crystal  symmetry  case  method  remark  result
MnCo2CuN  P2/m  -  HSE06  -  N(E) within ~0.4 eV of EF 0.180 states/eV per atom; spin polarisation near the Fermi level -53.21 %; highest spin moment of any atom 3.591 Bohr magnetons
LaMg6Sc  P4/mmm  -  r2SCAN+rVV10+SOC  -  N(E) within ~0.4 eV of EF 0.506 states/eV per atom
Mo2V  Cmcm  neutral Mo-on-vanadium antisite, 36-atom supercell  r2SCAN  -  N(E) within ~0.4 eV of EF 0.552 states/eV per atom
K2Te3  Pnma  Na substituting for K, 1 in 24  HSE06  -  calculated largest energy gap near the Fermi level 1.330 eV; calculated occupied-unoccupied gap 1.330 eV
AuPd4 (001) surface  Immm  20.8 Å thick  HSE06  -  calculated electronic band gap 0.00 eV
WAlC2  P3m1  Si substituting for C (next to 1 Al and 3 W), 1 in 18  rMS-RPBEl  -  N(E) within ~0.4 eV of EF 0.314 states/eV per atom
AlAs5B2Ga2 (11-20) surface  R3m  5.6 Å thick  GAM  -  electron work function 4.89 eV
ordered Zr0.5Ti0.5I2  -  vanadium atom occupying a Zr lattice site in a sheet, substitution level 1/6  HSE06  -  VBM depth below vacuum 4.40 eV
Al3La2Pt  R-3m  neutral N in an interstitial position, vs. pure elements, 24 atoms/cell  rMS-RPBEl  doubtful: it includes the strain energy of another functional's geometry  formation enthalpy -0.34 eV
CaCl2O4  Ccce  -  HSE06+D3  -  calculated electronic band gap 4.59 eV
AlPtTiW5  Pmm2  -  r2SCAN  -  N(E) within ~0.4 eV of EF 0.832 states/eV per atom; Voigt–Reuss–Hill shear modulus 110.9 GPa; Hill-averaged Young's modulus 291.8 GPa; Poisson's ratio (Voigt–Reuss–Hill average) 0.316; polycrystalline longitudinal elastic wave velocity vl 5.096 km s⁻¹; vt (polycrystal) 2.644 km s⁻¹
CoGa2Ir  P4/mmm  -  PET-OMat-S (machine-learned potential)  without LO-TO splitting  maximum zone-center phonon frequency (no LO-TO splitting) 256 cm^-1